Within LDA, monoclinic (P21/c) Hf0.5Zr0.5O2 with Mg on 3.12% of the cation sites and compensating vacancies on 1.56% of the O sites (clamped to the polar phase's (001) plane at +3% biaxial strain, in its own lowest orientation, one quasi-random Zr16Hf15MgO63 cell) (remark: not checked against measurements) is found to have a mean static permittivity (at fixed strain) of 18.5, a static permittivity normal to the film (at fixed strain, with its long axis in the film's plane and its twofold axis in the film's plane) of 20.4, a mean optical permittivity of 5.04, a lowest principal static permittivity (at fixed strain) of 15.8, a middle principal static permittivity (at fixed strain) of 19.3 and a highest principal static permittivity (at fixed strain) of 20.5.

A Zn atom (bonded to 3 O and 1 H; to 4 O without the defect; 2.02 Å from the defect) at an O vacancy holding two H (charge +2; as one H on metal and a hydroxyl; the missing O was bonded to 2 Ga and 1 Zn; nearest metals Ga at 1.8 Å, Zn at 2.0 Å, Ga at 2.7 Å, Zn at 3.1 Å and Zn at 3.6 Å) in InGaZnO4 (amorphous, low density, 5.24 g/cm³) was studied in r2SCAN (remark: not checked against measurements; a learned potential made the glass; without the cell's charged background, about 0.2 eV higher per unit of positive charge; with the core hole its sign may differ), where its initial-state Zn 1s binding-energy shift (relative to its element's mean in the defect-free film) equals 0.44 eV and its initial-state Zn 1s binding-energy shift (relative to the same atom without the defect) equals 0.57 eV.

A Si atom (bonded to 3 C and Cl) of intact adsorbed SiMe3Cl on bare Cu(111) slab (adsorbed at an areal density of 1.14/nm²) was studied in r²SCAN ΔSCF on r²SCAN+rVV10 geometries (remark: not checked against measurements), where its initial-state part of the Si 2p3/2 shift (relative to Si bonded to 3 C and Cl in gaseous SiMe3Cl, after adding the adsorbate-free surface's work function) equals 1.09 eV.

H3PO4-induced Si–N scission of Si(OSiH3)(NH2)2-NHSiH3 (SiON cluster model) in water (3 additional explicit water molecules, 1 M etchant, associative pathway, not the lowest path found) was studied in PBE0-D3(BJ)/SMD//B3LYP-D4 (remark: this method missed its lab check; rough, as a constrained structure stands in for a saddle; ωB97M-V's Si-N barriers are far below those from measured etch rates), where its Gibbs energy barrier at 25 °C (largest rise from the reactants or any minimum reached first) equals 57.7 kJ/mol.

Within ωB97M-V//ωB97X-D3(BJ), gaseous Rh(OAc) (name: (acetato)rhodium) (remark: not checked against measurements) is found to have a vertical ionization energy of 8.58 eV, an adiabatic ionization energy of 7.90 eV and a vertical electron affinity of 0.69 eV.

solid Ti(C10H11)Cl3 (C10H11 has SMILES c1cc2c([cH-]1)C1CCC2C1) (molecular crystal, space group Pca21, 4 formula units per primitive cell) was studied in rev-vdW-DF2 (remark: this method missed its lab check on differences between like compounds; this functional's sublimation energies depend on the pseudopotentials), where its static sublimation energy (no vibrations) equals 110.8 kJ/mol, its sublimation enthalpy at 298 K (estimated as the static energy minus 2RT) equals 105.8 kJ/mol, its energy to separate the crystal into unrelaxed molecules equals 113.2 kJ/mol and its energy change of a free molecule on relaxing from its shape in the crystal equals -2.4 kJ/mol.

TiCl4 adsorbed on hydroxylated bixbyite In2O3(111), with 3.4 bridging OH per nm² (coverage 0.56 per nm², intact) was studied in RPBE-D3//r²SCAN+rVV10 (remark: not checked against measurements; a bond of the surface opens), where its adsorption energy (negative if bound) equals -1.98 eV.

cleavage of the OsBr2–Br bond in gas-phase OsBr3 was studied in ωB97M-V//ωB97X-D3(BJ) (remark: not checked against measurements), where its bond dissociation energy at 0 K equals 2.33 eV.